Simulation summary

formula, method, remark, result
individual platinum atom adsorbed on the (111) surface of aluminum under an equibiaxial compressive strain of 1.5%, transition-state theory on PBEsol with r2SCAN+rVV10's prefactor, "not checked against measurements; only a scale, as the barrier is under 3 kT", single-path hopping rate in the most favorable direction at 100 °C 1.4e+11 s⁻¹; single-path hopping rate in the most favorable direction at 250 °C 3.1e+11 s⁻¹; single-path hopping rate in the most favorable direction at 400 °C 4.9e+11 s⁻¹
one Ti adatom on strained Cu(110) (ε_xx = ε_yy = +3%), transition-state theory on PBEsol with r2SCAN+rVV10's prefactor, "not checked against measurements; the adatom is metastable, as it's lower once it enters or rearranges the surface; only a scale, as the barrier is under 3 kT", single-path hopping rate in the most favorable direction at 250 °C 2.5e+11 s⁻¹; single-path hopping rate in the most favorable direction at 400 °C 4.2e+11 s⁻¹
Bi adatom on Au(111), transition-state theory on RPBE with r2SCAN+rVV10's prefactor, the same calculation in r2SCAN+rVV10 missed its lab check on barriers, single-path hopping rate in the most favorable direction at 25 °C 4.9e+09 s⁻¹; single-path hopping rate in the most favorable direction at 100 °C 1.6e+10 s⁻¹; single-path hopping rate in the most favorable direction at 250 °C 6.1e+10 s⁻¹